First-principles data

crystal; space group; functional; volume [Å³ per atom]
lithium copper hydride (Li4CuH3); R-3m, #166; vdW-DF3-opt2; 8.9